DFT results

compound	space group	case	functional	remark	result
Mn₅SnO₁₂	C2/m	evaluated at temperature T = 300 K	r2SCAN+U+rVV10	-	median free path ℓ of the phonons that carry heat 51 nm; median vg of heat-carrying phonons 4.8 km s⁻¹; median lifetime of heat-carrying phonons 9.5 ps
Nd₃Au₃Sb₄	I4̄3d	evaluated at temperature T = 600 K	r2SCAN+rVV10	-	percentage ratio of third-order to harmonic forces under classical thermal sampling 27; four-phonon share of heat-carrying phonon scattering in per cent 8; percentage contribution of tunneling to thermal conductivity 17
NiAs-type PtSb	P63/mmc	-	r2SCAN meta-GGA	-	energy below which phonons contribute half of the electrical resistivity at 77 K 6.8 meV
Ta₃S₂	Aem2	-	r2SCAN + spin-orbit coupling	The undoped crystal's own electrons and holes change the coefficient by 10 μV/K or more up to 10²⁰ per cm³ at 300 K, up to 10²⁰ at 600 K and up to 10²¹ at 900 K, and the second set's often at heavier doping and lower temperature too. Those values hang on the overlap, and on giving electrons and holes the same relaxation time. r2SCAN can close a real gap. HSE06 gives these bands no gap	conductivity-to-relaxation-time ratio (undoped, c direction, 300 K) 6.8 ×10¹⁸ per Ω m s; conductivity-to-relaxation-time ratio (undoped, c direction, 600 K) 13 ×10¹⁸ per Ω m s; conductivity-to-relaxation-time ratio (undoped, c direction, 900 K) 19 ×10¹⁸ per Ω m s
barium dodecahydro-closo-dodecaborate	P31c	conduction electrons	HSE06 + spin-orbit coupling	-	thermopower S with 1e+18 carriers/cm³ at 300 K -472 uV/K; thermopower S with 1e+19 carriers/cm³ at 300 K -282 uV/K; thermopower S with 1e+20 carriers/cm³ at 300 K -144 uV/K; thermopower S with 1e+21 carriers/cm³ at 300 K -99 uV/K
RhSbS₄	C2/m	-	r2SCAN+rVV10	-	maximum phonon frequency 367 cm⁻¹; highest Γ-point LO phonon wavenumber 365 cm⁻¹; phonon band center 242 cm⁻¹; Debye temperature θD from the average phonon frequency 463 K; largest gap in the vibrational density of states (VDOS) 9 cm⁻¹; zero-point energy correction 44.9 meV atom⁻¹
Mg2InPN4	Pmn21	electrons	HSE06 + spin-orbit coupling	-	thermopower S with 1e+18 carriers/cm³ at 300 K -343 uV/K; thermopower S with 1e+19 carriers/cm³ at 300 K -160 uV/K; thermopower S with 1e+20 carriers/cm³ at 300 K -45 uV/K
Sr₂SnSeS₃	Ama2	conduction electrons	r2SCAN + spin-orbit coupling	-	(PF/τ)_max (300 K) 3.5 ×10¹⁰ W/(m K² s); (PF/τ)_max (600 K) 6.8 ×10¹⁰ W/(m K² s); (PF/τ)_max (900 K) 8.0 ×10¹⁰ W/(m K² s)